Simulation summary

We ran r2SCAN+U on a random solid solution of Y0.625Lu0.375VO3 (Pnma, no. 62) and found that its energy of formation is -3.27 eV per atom.
When the (001) SeZr3 surface (P42/n, no. 86) (top layer Se (out of ZrSe), then Zr (out of ZrSe) and Zr) is calculated with r2SCAN, the tensile surface stress averaged over directions is 1.8 N/m.
When the (100) As2Ca5Sb2 surface (Cmce, no. 64) (top layer As, then 2 Ca, from the bulk band edges) is calculated with HSE06, the ionization potential is 4.60 eV.
We ran r2SCAN+rVV10 with HSE06 band edges on the point defect F_Cl in C13H11ClCuN3 (Cmc21, no. 36) (assuming phase equilibrium with the bulk decomposition products) and found that its formation energy with Fermi level in mid gap is 0.41 eV.
We ran r2SCAN on the (10-11) surface of Sr5(PO4)3F (P63/m) (ending in half a plane of O over Sr, half a plane of O and O, from the bulk band edges) and found that its ionization potential is 5.92 eV.
We ran r2SCAN on the neutral point defect v_Mg in ordered Mg0.5Zn0.5O (P3m1, no. 156) (in the magnesium-rich limit) and found that its unrelaxed formation energy is 10.07 eV.
When the point defect v_Ge in GeIn7IrO8 (F-43m, no. 216) (at the allowed chemical potentials that minimize its formation energy) is calculated with r2SCAN with HSE06 band edges, the formation energy with Fermi level in mid gap is 4.93 eV.
We ran r2SCAN on the (010) δ-Gd2O7Si2 surface (Pnma, no. 62) (top layer Gd, then 2 O, from the bulk band edges) and found that its ionization potential is 4.35 eV.
When a nearest-neighbor Li_Zn–v_Ga pair in GaInO4Zn (P2/m, no. 10) (chemically ordered alloy) is calculated with HSE06 (remark: Li_Zn–v_Ga(-3) can rearrange into a lower defect; Li_Zn–v_Ga can rearrange into a lower defect), the net spin moment (charge -3) is 1 μB.
We ran r2SCAN on the (110) Al8Cr4Nd surface (I4/mmm, no. 139) (top layer 2 Al, then 2 Al and 2 Cr and, on the other side, top layer NdCr2, then 2 Al) and found that its mean surface energy is 1.70 J/m² and its mean tensile surface stress averaged over directions is 0.8 N/m.
We ran r2SCAN on a neutral Ba vacancy in Ba4Zr3TiO12 (I4mm) (Ba-rich) and found that its unrelaxed formation energy is 10.42 eV and its change of net moment is 0.0 μB.
When the point defect Ta_Y in yttrium aluminum garnet (Al5O12Y3) is calculated with r2SCAN with HSE06 band edges, the zero phonon line (hole capture at charge +1) is 3.56 eV, the relaxation energy (hole capture at charge +1) is 0.90 eV, the mean phonon energy (hole capture at charge +1) is 78 meV, the lower bound on the Huang Rhys factor (hole capture at charge +1) is 11.6, the classical barrier to nonradiative capture (hole capture at charge +1) is 1.96 eV and the emission peak if radiative (hole capture at charge +1) is 2.66 eV.
When the (10-1) surface of Cs3AlTe3 (P21/c) (ending in Te over Cs, Cs, Cs and Al) is calculated with r2SCAN+rVV10, the filled surface states above valence top is 0.23 eV and the tensile surface stress averaged over directions is 0.0 N/m.
We ran r2SCAN on the (12-32) Ba3InLaO6 surface (R-3c, no. 167) (top layer a half-occupied layer of La2O2, then O, Ba and 2 O) and found that its filled surface states above valence top is 0.10 eV, its empty surface states below conduction bottom is 0.64 eV and its tensile surface stress averaged over directions is 0.5 N/m.
When the (100) BaF4Mn surface (Cmc21, no. 36) (top layer a half-occupied layer of BaF4Mn, then BaF4Mn, from the bulk band edges) is calculated with r2SCAN+U, the electron affinity is 0.56 eV.
We ran r2SCAN on a random solid solution of Cu0.1Ag0.9AlO2 (R-3m, no. 166) and found that its mean nearest neighbour distances (Ag–O) is 2.10 Å and its mean nearest neighbour distances (Cu–O) is 1.94 Å.
When Ga diffusing interstitially in 4H-CSi (triply positive) is calculated with RPA+ on r2SCAN's orbitals (remark: this method missed its lab check), the migration barrier (within the (0 0 1) plane) is 1.63 eV.
When the point defect Cl_O in Ba3Hf2O7 (I4/mmm, no. 139) (4e (0, 0, 0.31)) is calculated with r2SCAN with HSE06 band edges, the transition level above valence band (+1/0) is 5.18 eV and the transition level below conduction band (+1/0) is 0.01 eV.
We ran r2SCAN on the (100) ordered Cd0.125Zn0.875Se surface (F-43m, no. 216) (top layer a half-occupied layer of Zn, then 4 Se) and found that its surface energy is 0.54 J/m².
When the point defect Zn_i in BeTe4Zn3 (I-42m, no. 121) is calculated with r2SCAN+rVV10 with HSE06 band edges (remark: further charges may be stable), the zero phonon line (hole capture at charge 0) is 1.42 eV, the relaxation energy (hole capture at charge 0) is 0.32 eV, the mean phonon energy (hole capture at charge 0) is 21 meV, the lower bound on the Huang Rhys factor (hole capture at charge 0) is 15.5, the classical barrier to nonradiative capture (hole capture at charge 0) is 0.93 eV and the emission peak if radiative (hole capture at charge 0) is 1.10 eV.
When the (010) BeSe2Zn surface (Pmc21, no. 26) (top layer Se, then Be, from the bulk band edges) is calculated with HSE06, the ionization potential is 6.34 eV.
We ran r2SCAN with HSE06 band edges on the point defect Sb_Ge in Be2GeP4Sn (I-4, no. 82) (remark: further charges may be stable) and found that its transition level above valence band (+1/0) is 1.32 eV and its transition level below conduction band (+1/0) is 0.31 eV.
When the (110) C18H30CdN4O6S2 surface (P-1, no. 2) (top layer H (out of C3H), then H, H (out of CNH), C (out of CH), H, a half-occupied layer of H, H (out of CH), CN (out of CNH), CH, 2 H, OH3, 3 C (out of C3H) and C) is calculated with r2SCAN+rVV10, the outer atoms move out from slab middle (H) is 0.01 Å.
When the (100) surface of Y2SnSe4 (C2/m) (ending in half a plane of Sn over Se, from the bulk band edges) is calculated with HSE06, the electron affinity is 3.47 eV.
We ran r2SCAN on the neutral point defect v_F in F14Sr4Zn3 (P-62m, no. 189) (under F-rich growth conditions, lattice site 2d (1/3, 2/3, 0.5)) (remark: Another defect let the crystal relax to a form that is 2 meV per atom lower, so the crystal is unstable at 0 K, and these numbers are for the undistorted form) and found that its defect formation energy is 5.30 eV.
When the (01-11) sulfoapatite Ba10O24P6S surface (top layer O, then Ba, O, O, PO, Ba, O, Ba, O, P and BaO3, from the bulk band edges) is calculated with r2SCAN, the ionization potential is 4.15 eV.
When the point defect Ge_i in alpha-Ga4GeO8 is calculated with DD-RSH-CAM (remark: further charges may be stable), the transition level above valence band (+4/+2) is 3.46 eV, the transition level below conduction band (+4/+2) is 2.49 eV, the transition level above valence band (+2/0) is 4.93 eV and the transition level below conduction band (+2/0) is 1.02 eV.
When Br6KSn2 (C2/m, no. 12) is calculated with r2SCAN+rVV10, the nearest neighbours (Sn–Br) is 2.62 Å and the nearest neighbours (K–Br) is 3.25 Å.
When the point defect Si_B in B3HoLi6O9 (P21/c, no. 14) (4e (0.06, 0.62, 0.69)) is calculated with r2SCAN with HSE06 band edges (remark: 4f levels left out), the transition level above valence band (+1/-1) is 4.52 eV and the transition level below conduction band (+1/-1) is 2.07 eV.
We ran r2SCAN with HSE06 band edges on the point defect Ni_Mg in Ag2GeMgS4 (I-4, no. 82) (remark: further charges may be stable) and found that its emission width at 300 K (electron capture at charge +1) is 0.26 eV.
We ran r2SCAN on the (201) Au4Pd surface (C2/m, no. 12) (top layer Au4Pd, then Au4Pd) and found that its outer atoms move out from slab middle (Au) is 0.03 Å and its outer atoms move out from slab middle (Pd) is -0.08 Å.
When the (01-18) surface of Y3MgZn4 (R-3m) (ending in Y over YMgZn4) is calculated with r2SCAN, the outer atoms move out from slab middle (Y) is 0.01 Å.